GaAs (space group F-43m), pure shear stress on the (110) plane in the [001] direction by DFT-r2SCAN -> shortest Ga–As bond length at peak stress among bonds present in the unstrained crystal 2.4 Å, d_max(Ga–As) at peak stress over pairs that are neighbors at zero strain 2.80 Å